Calculations on an O atom (neighbours Ga at 1.91 Å (which has 4 O), Ga at 1.94 Å (5 O), In at 2.17 Å (4 O); 3.69 Å from the defect) at interstitial H (charge -1; as H on metal; nearest metals In at 1.8 Å, Zn at 2.1 Å, In at 2.8 Å, Ga at 3.1 Å and Zn at 3.3 Å) in a-InGaZnO4 obtained at a quenching rate of 270 K ps⁻¹ with LAK ΔSCF on r²SCAN geometries (remark: not checked against measurements; a learned potential made the glass; usually not the lowest form at this charge; includes a lasting rearrangement of the glass; without the cell's charged background, about 0.2 eV higher per unit of positive charge) yield a core-level O 1s binding-energy shift (relative to its element's mean in the defect-free film) of 0.04 eV.

With HSE06 ΔSCF on r²SCAN geometries, we obtain for an O atom (neighbours Zn at 2.00 Å (which has 4 O), In at 2.17 Å (5 O), In at 2.27 Å (5 O), In at 2.28 Å (5 O); 2.82 Å from the defect) at an O vacancy (charge +2; the missing O was bonded to 1 In, 1 Ga and 2 Zn; nearest metals Zn at 1.8 Å, In at 2.3 Å, Zn at 2.5 Å, Zn at 3.0 Å and Ga at 3.1 Å) in amorphous In-Ga-Zn oxide (In:Ga:Zn = 1:1:2) (remark: not checked against measurements; a learned potential made the glass; includes a lasting rearrangement of the glass; without the cell's charged background, about 0.2 eV higher per unit of positive charge) a core-level O 1s binding-energy shift (relative to its element's mean in the defect-free film) of -0.39 eV.

Calculations on an O atom (neighbours Ga at 1.84 Å (which has 4 O), Ga at 1.93 Å (6 O), Ga at 1.93 Å (5 O); 3.26 Å from the defect) at an O vacancy (charge 0; the missing O was bonded to 1 In and 3 Ga; nearest metals Ga at 1.3 Å, In at 2.2 Å, Ga at 2.4 Å, Ga at 3.0 Å and In at 3.5 Å) in amorphous In-Ga-O with In:Ga = 1:5 with HSE06 ΔSCF on r²SCAN geometries (remark: not checked against measurements; a learned potential made the glass) yield a core-level O 1s binding-energy shift (relative to its element's mean in the defect-free film) of 0.16 eV.

With PBEsol ΔSCF on r²SCAN+rVV10 geometries, we obtain for an O atom (bonded to C, and to Ti of the surface) of intact adsorbed tBuCOOH on clean TiN(100) (coverage 0.86 × 10¹⁴ cm⁻²) (remark: not checked against measurements; at best metastable, as a reacted form is lower; the hole is probably overscreened in this small cell) a core-level O 1s binding-energy shift (relative to O bonded to C in gaseous tBuCOOH, after adding the adsorbate-free surface's work function) of -3.66 eV.

Calculations on an O atom (in Cl3MoO; bonded to Mo) of the adsorbed product of the step O-H* + MoOCl4 → O-MoOCl3* + HCl on silanol-terminated SiO2 (α-cristobalite, (101) face) with 4.9 single ≡Si–OH sites per nm² (coverage 0.61 × 10¹⁴ cm⁻²) with HSE06 ΔSCF on r²SCAN+rVV10 geometries (remark: not checked against measurements; the product may have lower forms; less sure, as electrons probably drifted into a level that the hole pulls down) yield a core-level O 1s binding-energy shift (relative to O bonded to Mo in gaseous MoOCl4) of -0.59 eV.

Calculations on a Sb-on-Ga substitution (SbGa) in β-gallium oxide (charge 0, on the Ga site with 6 O at 1.94 to 2.07 Å, atom: O with 2 Ga at 1.82 Å and 1 Sb at 2.15 Å, 2.1 Å from the defect) with r²SCAN ΔSCF (remark: such values missed their lab check) yield a core-level O 1s binding-energy shift (relative to the same site in the perfect crystal) of -0.55 eV, a core-level O 1s binding-energy shift (relative to the mean over O's sites in the perfect crystal) of -0.43 eV, an initial-state part of the O 1s shift (relative to the same site in the perfect crystal) of -0.24 eV and a final-state (screening) part of the O 1s shift (relative to the same site in the perfect crystal) of -0.31 eV.

Calculations on an O atom (neighbours Ga at 1.86 Å (which has 4 O), Ga at 1.91 Å (4 O), In at 2.16 Å (5 O)) in amorphous In-Ga-O with In:Ga = 1:2 (quenched structure 1, no defects) with LAK ΔSCF on r²SCAN geometries (remark: not checked against measurements; a learned potential made the glass) yield a core-level O 1s binding-energy shift (relative to its element's mean in the defect-free film) of 0.49 eV.

Calculations on an O atom (bonded to 2 Ti at 1.93 to 2.14 Å and 2 Hf at 2.13 to 2.46 Å; 4.6 Å from the defect's centre; 1.9 Å into the monoclinic HfO2(010) from the electrode's outer plane) at an O vacancy (2.1 Å into the monoclinic HfO2(010) from the electrode's outer plane) in a stack of monoclinic HfO2(010) slab contacted on both sides by TiN(001), with a surplus of 7.5 O atoms nm⁻² with PBEsol ΔSCF on r²SCAN geometries (remark: atoms' shifts narrowly missed their lab check; one small model of the interface; includes a wider rearrangement of the stack) yield a core-level O 1s binding-energy shift (relative to the same atom without the defect) of 0.20 eV, an initial-state part of the O 1s shift (relative to the same atom without the defect) of 0.13 eV and a final-state (screening) part of the O 1s shift (relative to the same atom without the defect) of 0.07 eV.